Simulation summary

Calculations on SiH4(a) → SiH3(a) + H(a) on Si-terminated t-MoSi2(112) predosed to a coverage of 9.7 F atoms/nm² (slab cell with a surface area of 1.24 nm²) with rev-vdW-DF2 (remark: this method missed its lab check on clean surfaces' barriers; the surface itself rearranges; the barrier may be too high, as the path starts above the reactants' lowest state; the layer rearranges into a higher form than its reference, and a lower one may exist; may include a further rebuilding of the surface) yield an activation energy from the adsorbed reactant of 1.09 eV and a reverse reaction barrier with respect to separately adsorbed products of 1.10 eV.

Calculations on gaseous Ti(OMe)3(OMe2) (name: (dimethyl ether)trimethoxotitanium) with ωB97M-V//ωB97X-D3(BJ) (remark: not checked against measurements; the ion is at best metastable) yield an adiabatic EA (anion relaxes to weakly associated fragments) of -0.10 eV.